First-principles data

GGA-PBEsol predicts that Ga₃AsSb₂ (P3m1, No. 156) (remark: doubtful) has a shear modulus (Hill average) of 33.37 GPa, a Young's modulus (Hill average) of 83.46 GPa, an elastic constant C11 of 104.6 GPa, an elastic constant C12 of 35.99 GPa, an elastic constant C13 of 24.13 GPa and an elastic constant C33 of 124.3 GPa. GGA-PBEsol predicts that Li₃Mn₃SbO₈ (C2/m, No. 12) ((001) in-plane biaxial strain of +1.2%) has a volume of 11 Å³ per atom. GLLB-SC predicts that SrCaTi2O6 (Cmcm) has a calculated smallest direct gap of 4.209 eV. GGA-PBEsol gives Na2MoO4 (Fd-3m) (+2% biaxial strain in the (001) plane) a static dielectric constant of 7. In experiments on unstrained Na2MoO4 (Fd-3m), the static permittivity is 4.1 (ceramic, microwave, 13.394 GHz). GGA-PBE gives VFe₂Ni (R3̄m, No. 166) a lattice constant a of 5.030 Å and a lattice constant c of 18.83 Å. GGA-PBE gives a sheet of BN an ionization potential of 5.8 eV. SevenNet-0 (machine-learned potential) predicts that K₃LiCr₂O₈ (P3̄m1, No. 164) has a shear modulus (Hill average) of 8.80 GPa, a Young's modulus (Hill average) of 24.19 GPa, an elastic constant C11 of 47.02 GPa, an elastic constant C12 of 32.41 GPa, an elastic constant C13 of 15.80 GPa and an elastic constant C33 of 67.80 GPa. SCAN predicts that CaBi₂SnO₆ (R3̄, No. 148) ((0001) in-plane biaxial strain of +0.75%) has a calculated band gap of 3.1 eV. r²SCAN gives ThTi2O6 (C2/m) (+1% uniaxial strain along [001]) a longest distance from Th to its first shell of neighbours of 2.348 Å and a mean transverse strain of -0.228 %. r²SCAN predicts that TiTa₈AlC₆ (P6̄m2, No. 187) has a density of states within about 0.4 eV of the Fermi level of 0.382 states/eV per atom, a spin polarisation near the Fermi level of 4.72 % and a largest spin moment on one atom of 0.785 μB. GGA-PBEsol predicts that Cs₂NaInI₆ (P4/mmm, No. 123) (pressurized to 1.5 GPa) has a volume of 40 Å³ per atom. GGA-PBEsol gives SrAlS₂F (P4/mmm, No. 123) a volume of 17 Å³ per atom. GGA-PBEsol predicts that antimony arsenide (R3m, No. 160) has a density of states within about 0.2 eV of the Fermi level of 0.073 states/eV per atom. r²SCAN gives Cd₅ZnS₃Se₃ (P3m1, No. 156) ((0001) in-plane biaxial strain of +1%) a lattice constant a of 4.226 Å, a lattice constant c of 20.50 Å, a density of 5.030 g/cm³, a mean distance to the nearest neighbour of 2.538 Å, a shortest distance from Cd to its first shell of neighbours of 2.544 Å and a longest distance from Cd to its first shell of neighbours of 2.660 Å. GGA-PBE predicts that La₂Ag₄TlCd (P4/mmm, No. 123) has an elastic constant C33 of 72.02 GPa, an elastic constant C44 of 11.44 GPa, a Poisson's ratio (Hill average) of 0.414, a longitudinal speed of sound in a polycrystal of 2.896 km/s, a transverse speed of sound in a polycrystal of 1.111 km/s and an elastic Debye temperature of 129.7 K. PBE+D3(BJ) predicts that AlGaAsP (Pmm2, No. 25) (+2.4% biaxial strain parallel to (010), zero out-of-plane strain) has a hole mass (harmonic mean over directions) of 0.205 m_e.